## La3Al2Sn2 (Immm), (010) surface, 6.8 Å film
hybrid DFT (HSE06) results
remark: doubtful: it includes the strain energy of another functional's geometry
E$_{surf}$: 1.17 J m-2

## TaAu$_5$ (#123), (110) surface, 4.1 Å thick film
hybrid DFT (HSE06) results
remark: doubtful: it includes the strain energy of another functional's geometry
E$_{surf}$: 1.32 J m-2